Computed values

Q: What does r2SCAN meta-GGA give for B3NPAs (Cm)?
A: The density of electronic states g(E) within roughly 0.2 eV on either side of the Fermi level is 0.074 states/eV per atom.

Q: What does DFT-LDA give for Zr3PtPd2Al3 (P-62m)?
A: The density of electronic states g(E) within roughly 0.2 eV on either side of the Fermi level is 0.728 states/eV per atom.